Calculated properties

Calculations on C2H4 adsorbed on Ir(111)-(2×2)-O with 0.25 ML O in fcc hollows (associative (non-dissociative) adsorption at 0.98 nm⁻²) with RPBE yield a shortest bond from adsorbate C to surface Ir of 2.21 Å.